DFT results

single Cs atom on S-deficient freestanding monolayer 1T-ZrS₂, with a closest pair of S atoms removed from the top and bottom surfaces by rev-vdW-DF2 on r²SCAN+rVV10 geometries (remark: not checked against measurements; the empty opening is metastable) => ΔE‡ for passage through the sheet, relative to the landing site 2.68 eV
one Ca atom on free-standing monolayer 1H-MoSe2 with two neighbouring empty Se columns by r²SCAN+rVV10 (remark: not checked against measurements; assumes that the spin changes freely; leaving the opening costs more) => ΔE‡ for passage through the sheet, relative to the landing site 1.24 eV